Q: What does HISS+SOC give for CoPtIr2Ge2Si6 [Pm]?
A: The electronic DOS in a window of about ±0.4 eV centered on the Fermi energy is 0.215 states/eV per atom.

Task: estimate the DFT-LDA result for NaBa3Ta2O9 [P-3m1].
Answer: electronic DOS in a window of about ±0.4 eV centered on the Fermi energy 0.617 states/eV per atom